Calculated properties

Compound, System, Theory, Remark, "C 1s core-level binding energy (CLBE, from the surface's pre-adsorption vacuum level, aligned to one measured peak) [eV]"
α-cristobalite SiO2(101) with 4.9 single silanols per nm², "C atom (in a molecule with no bond to the surface; bonded to 3 H and N; one of 4 alike) of intact adsorbed tetramethylethylenediamine, coverage 0.61 per nm²", r²SCAN ΔSCF on r²SCAN+rVV10 geometries, "its lab check passed, but had no case like this", 291.79
hydroxylated (0001) surface of α-Al2O3 with a bridging OH density of 15.3 nm⁻², "C atom (in a molecule with no bond to the surface; bonded to 2 H and 2 C; one of 2 alike) of intact adsorbed 3-hexyne, θ = 0.73 nm⁻²", r²SCAN ΔSCF on r²SCAN+rVV10 geometries, -, 290.25
"fluorinated monoclinic HfO2(001), with 7.6 bridging F per nm²", "C atom (bonded to H and 3 F) of intact adsorbed CHF3, coverage 0.95 per nm²", PBEsol ΔSCF on r²SCAN+rVV10 geometries, "its lab check passed, but had no case like this; one of several forms of this termination; the surface is metastable, as it has a lower form; less sure, as electrons probably drifted into a level that the hole pulls down", 297.91